At the DFT (r2SCAN) level, a (001)-oriented surface of CoTiGe₂ in No. 55 shows an adsorption energy of O by r2SCAN of -2.01 eV, an adsorption energy of N by r2SCAN of -1.51 eV and an adsorption energy of N less that of O by r2SCAN of 0.50 eV.
According to DFT (r2SCAN), a (0001)-oriented surface of Au₄Ag₂Pd₃ in No. 157 (slab: large) has an adsorption energy of O by r2SCAN of 2.21 eV, an adsorption energy of OOH by r2SCAN of 4.08 eV and an adsorption energy of O less that of OOH by r2SCAN of -1.87 eV.
According to DFT (r2SCAN), a (110)-oriented surface of Pt₃Ge in No. 12 (slab: large) has an adsorption energy of O by r2SCAN of 1.27 eV, an adsorption energy of OH by r2SCAN of 0.26 eV and an adsorption energy of O less that of OH by r2SCAN of 1.00 eV.
At the DFT (r2SCAN) level, a (111)-oriented surface of Co₇Fe in No. 225 (slab: large) shows an adsorption energy of O by r2SCAN of -0.57 eV.
At the DFT (r2SCAN) level, a (101)-oriented surface of Ag₂Pt in No. 71 (slab: large) shows an adsorption energy of O by r2SCAN of 1.79 eV, an adsorption energy of OH by r2SCAN of 0.50 eV and an adsorption energy of O less that of OH by r2SCAN of 1.30 eV.
At the DFT (r2SCAN) level, a (111)-oriented surface of FeB in No. 63 (slab: large) shows an adsorption energy of O by r2SCAN of -0.74 eV.
According to DFT (r2SCAN), a (110)-oriented surface of Al₂Co₃Fe in No. 123 has an adsorption energy of O by r2SCAN of -0.79 eV.
According to DFT (r2SCAN), the (010) surface of Pd5Au4Sn in Cmmm (slab: large) has an adsorption energy of O by r2SCAN of 2.78 eV, an adsorption energy of OOH by r2SCAN of 4.35 eV and an adsorption energy of O less that of OOH by r2SCAN of -1.56 eV.
According to DFT (r2SCAN), a (001)-oriented surface of IrCo₃ in No. 10 (slab: large) has an adsorption energy of O by r2SCAN of 0.39 eV.
According to DFT (r2SCAN), a (112)-oriented surface of Pd₃Se in No. 63 has an adsorption energy of O by r2SCAN of 1.90 eV, an adsorption energy of OH by r2SCAN of 0.53 eV and an adsorption energy of O less that of OH by r2SCAN of 1.37 eV.
At the DFT (r2SCAN) level, a (001)-oriented surface of Au₄Ag₂Pt₃ in No. 8 (slab: large) shows an adsorption energy of O by r2SCAN of 1.41 eV, an adsorption energy of OH by r2SCAN of 0.60 eV and an adsorption energy of O less that of OH by r2SCAN of 0.81 eV.
At the DFT (r2SCAN) level, a (001)-oriented surface of ordered Co₃Ge₀.₅Si₀.₅ in No. 59 (slab: large) shows an adsorption energy of O by r2SCAN of 0.12 eV.
At the DFT (r2SCAN) level, a (001)-oriented surface of ZrSc₄N₅ in No. 139 (slab: large) shows an adsorption energy of O by r2SCAN of 0.05 eV.
At the DFT (r2SCAN) level, a (111)-oriented surface of L12 PtCo₃ (slab: large) shows an adsorption energy of O by r2SCAN of -0.32 eV.
At the DFT (r2SCAN) level, a (100)-oriented surface of CdHf in No. 129 shows an adsorption energy of O by r2SCAN of -3.43 eV.
At the DFT (r2SCAN) level, a (001)-oriented surface of IrOs₂FeMn₂ in No. 12 shows an adsorption energy of O by r2SCAN of -0.92 eV, an adsorption energy of N by r2SCAN of -1.37 eV and an adsorption energy of N less that of O by r2SCAN of -0.45 eV.